Calculated properties

GaAlAg2O4 in P2/m
functional: DFT (PBE)
remark: doubtful: it includes the strain energy of another functional's geometry
excess enthalpy over a mechanical mixture of R-3m AgGaO2 and R-3m AgAlO2: 7.534 meV/atom